First-principles data

Calculations on rhombohedral PbGeS2O8 (No. 166) with HSE06+BSE yield a BSE refractive index at 589 nm of 2.119.
With HSE06+BSE, we obtain for AlN (R3m) a BSE refractive index at 589 nm of 2.112. In experiments on AlN (P63mc), the refractive index is 2.1 (infrared).
With HSE06+BSE, we obtain for trigonal CaAt2 (calcium astatide) (No. 164) ((0001) biaxial strain, ε = +2%) a BSE refractive index at 589 nm of 2.351.
Calculations on SrHfO3 (Cmcm) (+1% uniaxial strain along [100]) with HSE06+BSE yield a BSE refractive index at 589 nm of 1.801.